Computed values

When the reaction SiI3N(C(CH3)(NCH3))(CH3)* → Me-amd* + SiI3* on Si-terminated IrSi(011) (axes b < a < c) (Me-amd: N,N'-dimethylacetamidinate) is calculated with rev-vdW-DF2 (remark: this method missed its lab check; the path may rise further; a lower path, on which other bonds change too, may exist; only an estimate, as no saddle converged; further bonds break past the saddle), the TS energy vs. gas-phase reactant is -0.94 eV.